Computed values

1. wurtzite AlN (P63mc), Au on Al's site, charge -2: DFT (PBEsol) (remark: from a small supercell, whose images affect the defect strongly; rough, as an atom is too loosely held to be harmonic) stretching force constant between Au and N (the nearest N) 4.9 eV/Å², stretching force constant between Au and N (the 2nd to 4th nearest N) 4.3 eV/Å²